compound  symmetry  system  theory  result
Hf3Nb2Cr3N8  Pm, #6  -  r2SCAN  near-Fermi-level density of states (DOS, window half-width ≈ 0.4 eV) 0.236 states/eV per atom; spin polarization around the Fermi energy -25.87 %; maximum local spin moment 2.229 μB
Ag5CuSn6  P-3m1, #164  under biaxial strain of -1% in the (0001) plane  vdW-DF-cx  near-Fermi-level density of states (DOS, window half-width ≈ 0.4 eV) 0.356 states/eV per atom; mean in-plane stress (negative in compression) -1.261 GPa
Nb2VN3  P-6m2, #187  +3.6% equibiaxial strain in (0001), other strain components zero  r2SCAN  near-Fermi-level density of states (DOS, window half-width ≈ 0.4 eV) 0.222 states/eV per atom; strain energy per atom 59.86 meV/atom; mean in-plane stress (negative in compression) 24.53 GPa
Ti8C5  R-3m, #166  -  rSCAN  near-Fermi-level density of states (DOS, window half-width ≈ 0.4 eV) 0.473 states/eV per atom